Calculations on S substituting for P in W3P in C2 (1 in 8) with MACE-MPA-0 (machine-learned potential) yield a substitution energy of 1.58 eV.
With DFT-LDA, we obtain for Ta substituting for Nb in Ti4NbAl11 in P4mm (1 in 4) (remark: doubtful: it includes the strain energy of another functional's geometry) a substitution energy of 0.21 eV.
Calculations on O_N (next to 1 Al and 3 Ga) in orthorhombic ordered Ga₀.₇₅Al₀.₂₅N in Pmm2 (substitution level 1/16) with r2SCAN+D3(BJ)-ATM yield a substitution energy of -0.38 eV.
Calculations on Ag_Au (5-fold site) in orthorhombic Sr₂Au₃Zn₄Al in C222 (substitution level 1/9) with r2SCAN meta-GGA (remark: doubtful: the cells may differ in a second way, such as a distortion that only some of them made, so their differences needn't come from the stated change) yield a substitution energy of 0.96 eV.
Calculations on Cu substituting for Zn (3-fold site) in Ca3RhZn3 in P-1 (1 in 12) with HSE06 hybrid DFT yield a substitution energy of 0.70 eV.
Calculations on Cu_Mo in trigonal Mo₂C in P3̄1m (substitution level 1/18) with r2SCAN meta-GGA (remark: doubtful) yield a substitution energy of 1.29 eV.
With DFT (PBEsol), we obtain for Cd_Ga in hexagonal Ti₄GaSiC₂ in P6̄m2 (substitution level 1/4) a substitution energy of 1.13 eV.
With HSE06 hybrid DFT, we obtain for W_Sc in monoclinic ScSi₂ in C2/c (substitution level 1/16) a substitution energy of 1.11 eV.